Calculated properties

Crystal & Space group & Functional & Cell volume per atom [A^3/atom] \\
\hline
PtAgRu6 & P4/mmm & SevenNet-0 (machine-learned potential) & 14.7 \\